Simulation summary

## NbZrSe$_2$Te$_2$ (space group C2/m, No. 12)
HSE06+D3(BJ) results
calculated energy band gap: 0.00 eV

## Hg$_4$Zn$_4$S$_7$Se (space group P3m1, No. 156)
r²SCANh results
calculated energy band gap: 1.02 eV

## wurtzite InSb (space group P63mc)
hybrid DFT (HSE06) results
calculated energy band gap: 0.30 eV
measured: InSb (cubic, F-43m): band gap = 0.18 eV (300 K)

## ZnIn$_2$S$_2$TeSe (space group P1, No. 1)
LAK results
calculated energy band gap: 1.76 eV

## Hf$_2$TiSe$_6$ (space group R-3, No. 148)
DFT (LDA) results
calculated energy band gap: 0.00 eV

## BaMg$_2$P$_2$O$_8$ (space group P-3, No. 147)
hybrid DFT (HSE06) results
calculated energy band gap: 6.68 eV

## ZrPtS$_4$ (space group P2/m, No. 10), +2% (100) biaxial strain, out-of-plane dimension fixed
PBE0@PBE results
calculated energy band gap: 1.98 eV

## Ag$_7$In$_3$ (space group C2/m, No. 12)
DFT (r2SCAN) results
calculated energy band gap: 0.00 eV

## Ga$_3$AlPAs$_3$ (space group P3m1, No. 156), (10-10) in-plane biaxial strain of +2%
B3PW91 results
calculated energy band gap: 1.81 eV

## cubic cadmium titanium oxide
DFT (LDA) results
calculated energy band gap: 0.00 eV
measured: CdTiO3 (phase not stated): band gap = 2.8 eV

## FePdSb (space group P4/nmm, No. 129)
HSE12s results
calculated energy band gap: 0.00 eV

## Y$_4$N$_3$ (space group R-3m, No. 166), pressurized to 4 GPa
DFT (r2SCAN) results
calculated energy band gap: 0.00 eV

## WPd$_4$ (space group I4/m, No. 87)
HISS results
calculated energy band gap: 0.00 eV

## C$_{13}$H$_9$BrN$_2$O$_2$Te (space group P2$_1$/c, No. 14)
rVV10 results
calculated energy band gap: 1.27 eV

## HfRu$_2$Cu (space group P4/mmm, No. 123), pressurized to 4 GPa
hybrid DFT (HSE06) results
calculated energy band gap: 0.00 eV

## Cs$_2$MgPbP$_2$ (space group P-4m2, No. 115), lattice fixed to that of Cs$_2$MgCdP$_2$
N12-SX results
calculated energy band gap: 0.00 eV

## Ga2B4N3P3 (space group P3m1)
HSEsol results
calculated energy band gap: 0.00 eV

## tetragonal tungsten bronze K$_2$LaNb$_5$O$_{15}$ (space group P4/mbm, No. 127), (001) in-plane biaxial strain of -3.6%
GW (G0W0 from r²SCAN) results
calculated energy band gap: 3.17 eV

## PbAl2SnO6 (space group P4/mmm)
hybrid DFT (HSE06) results
calculated energy band gap: 0.00 eV

## Fe$_2$Co (space group P-3m1, No. 164), (0001) in-plane biaxial strain of +2.4%
TM results
calculated energy band gap: 0.00 eV

## Cu$_2$CdTiSe$_4$ (space group Pmm2, No. 25)
r²SCANh results
calculated energy band gap: 1.03 eV

## Co$_3$Pd$_2$ (space group P4/mmm, No. 123), lattice fixed to that of Co$_3$Ni$_2$
vdW-DF-cx results
calculated energy band gap: 0.00 eV

## CTe2 (space group P42/mnm)
B3PW91 results
calculated energy band gap: 2.21 eV

## Sn$_2$ZrSe$_4$Te$_2$ (space group P-3m1, No. 164)
rev-vdW-DF2 results
calculated energy band gap: 0.00 eV